Computed values

[r2SCAN] La2NiRhGe4 (Amm2): C_abs/V of a small sphere in water (400–700 nm) = 17 μm²/μm³, C_abs/V of a small sphere in water (700–1350 nm) = 7.3 μm²/μm³
[r2SCAN] InRh4Ti3 (#51): average volume per atom = 15.2 Å³/atom
[r2SCAN+rVV10] NpS4SrTl2 (#10): Vzz(Sr) = 3.69 ×10²¹ V/m², Sr-site field-gradient asymmetry parameter = 0.72, magnitude of the Sr quadrupole coupling constant = 27.2 MHz, maximum strontium nuclear quadrupole resonance (NQR) frequency = 4.34 MHz
[r2SCAN+rVV10] La3NSe3 (#12): average volume per atom = 27.2 Å³/atom
[r2SCAN] AgO4PZn (#4): hull distance = 9 meV per atom, energy of cohesion = 4.52 eV per atom, density = 4.81 g/cm3
[r2SCAN+rVV10] Sr6BiP2I3 (C2/m): average QTAIM charge of Sr = 1.44 e, average QTAIM charge of Bi = -1.93 e, average QTAIM charge of P = -2.06 e, average QTAIM charge of I = -0.87 e
[r2SCAN] RhPdSb4 (P21/c): 4d-projected electron count per Rh site in the occupied bands = 8.4, occupied Rh 4d band centre relative to EF = -2.52 eV, 4d-projected electron count per Pd site in the occupied bands = 9.2, occupied Pd 4d band centre relative to EF = -3.48 eV, 5s-projected electron count per Sb site in the occupied bands = 1.7, occupied Sb 5s band centre relative to EF = -9.08 eV
[r2SCAN+U] SrTi3(BO3)4 (C2): electron effective mass mn* (density of states) = 30 m₀, conduction-band effective DOS at room temperature = 4.1e+21 cm^-3, energy of the next same-spin conduction band above the lowest conduction band = 0.00 eV, effective hole mass = 35 m₀, m*_DOS,h = 19 m₀, Nv at room temperature = 2.1e+21 cm^-3